Simulation summary

WZrN2 (P-6m2, no. 187), (11-20)-oriented surface, thickness t = 5.5 Å
functional: PBE
remark: doubtful: it includes the strain energy of another functional's geometry
specific surface energy: 0.8 J/m2

Al2Ga2N3As (P3m1, no. 156), Mg substitutional on Al (next to 4 N), site fraction 1/8
functional: PBE
D(E) averaged from about 0.4 eV below to about 0.4 eV above EF: 0.079 states/eV per atom

Ta, (001) film, about 10 Å thick, with Fe for the outermost Ta
functional: PBE
D(E) averaged from about 0.2 eV below to about 0.2 eV above EF: 1.556 states/eV per atom
spin polarisation near the Fermi level: -20.12 %

YAlO3 (Pnma), neutral Al-on-Y antisite, 40-atom cell, from the pure elements
functional: AM05
remark: doubtful: it includes the strain energy of another functional's geometry
defect formation energy: 3.8 eV

Cd3ZnSeS3 (Pmm2)
functional: PET-OMat-S+D3(BJ) (machine-learned potential)
V/N: 24 Å³/atom

W2TaZrSi8 (C222, no. 21)
functional: r2SCAN
formation energy from the elements: -0.3 eV/atom

VMnO4, (100) film, ~10 Å slab cut parallel to the {110} planes of the tetragonal parent structure
functional: PBE
D(E) averaged from about 0.2 eV below to about 0.2 eV above EF: 0.211 states/eV per atom
spin polarisation near the Fermi level: 72.78 %
maximum site-projected spin moment: 3.560 μB

PbCdNi2 (P-6m2, no. 187)
functional: PET-OMat-S (machine-learned potential)
elastic modulus C44: 32.00 GPa

PtSSe, sheet
functional: HSE06@PBE
remark: doubtful: the k-points may have missed a band edge, or a crossing of bands
theoretical VBM–CBM gap: 2.3 eV

AlB3N4 (Amm2, no. 38)
functional: PBEsol
formation energy from the elements: -1.1 eV/atom

barium telluride, (110) film, thickness: approx. 10 Å
functional: PBEsol
electron affinity χ: 2.6 eV

AlSc3YN5 (Cm, no. 8)
functional: LDA
V/N: 11 Å³/atom

NbW2MoS8 (Pmm2), neutral O interstitial, 24-atom cell, from the pure elements
functional: PBE
remark: doubtful: it includes the strain energy of another functional's geometry
defect formation energy: 1.3 eV

CsCl-type ZnTi, (110)-oriented surface, thickness t = 10.9 Å
functional: PBEsol
specific surface energy: 2.1 J/m2

Al4Co3 (C2/m, no. 12)
functional: PBEsol
D(E) averaged from about 0.2 eV below to about 0.2 eV above EF: 0.890 states/eV per atom

InAl (Pm)
functional: LDA
theoretical VBM–CBM gap: 0.0 eV

Bi2Cs3AsF18 (P-3, no. 147)
functional: HSE06@PBE
theoretical VBM–CBM gap: 5.2 eV

NiCoB2 (Pmn2_1, no. 31)
functional: PET-OMat-S (machine-learned potential)
compression modulus: 276 GPa

rutile germanium dioxide (P4_2/mnm, no. 136), (101)-oriented surface, thickness t = 12.1 Å
functional: PBE
remark: doubtful: it includes the strain energy of another functional's geometry
specific surface energy: 1.5 J/m2

ordered In0.5Ga0.5As0.5Sb0.5 (P3m1, no. 156), neutral vacant As site (next to 1 Ga and 3 In), simulation box of 32 atoms
functional: PBEsol
remark: doubtful
total spin moment ms of the cell: 0.002 μB
maximum site-projected spin moment: 0.000 μB

GaIn2LuO6 (R3, no. 146), neutral Lu self-interstitial, 40-atom supercell, referenced to the pure elements
functional: RPBE
remark: doubtful: it includes the strain energy of another functional's geometry
defect formation energy: 2.0 eV

ordered W0.5Mo0.5 (Cmme, no. 67), (110)-oriented surface, thickness t = 7.7 Å
functional: PBE+rVV10L
workfunction: 4.4 eV

ZrSiTe (P4/nmm), (100) surface, 3.7 Å film
functional: HSE06
workfunction: 4.4 eV

wurtzite boron phosphide, (10-10)-oriented surface, thickness t = 11.0 Å
functional: HSE06
electron affinity χ: 4.2 eV